Formula & System & Theory & Remark & Core-level Mg 2p3/2 binding-energy shift (relative to the substrate's own line) [eV] & Initial-state part of the Mg 2p3/2 shift (relative to the substrate's own line) [eV] & Final-state (screening) part of the Mg 2p3/2 shift (relative to the substrate's own line) [eV] \\
\hline
hydroxylated MgO(111), with 13.1 bridging OH per nm² & surface Mg atom (bonded to 5 O, and to O of the adsorbate; 1.1 Å below the adsorbate-free surface's top heavy atom; one of 3 alike) beside the adsorbed product of the step OH* + CF3COOH → O2CCF3* + H2O, coverage 1.09 per nm² & r²SCAN ΔSCF on r²SCAN+rVV10 geometries & its lab check passed, but had no case like this; the product may have lower forms & 0.41 & 0.25 & 0.16 \\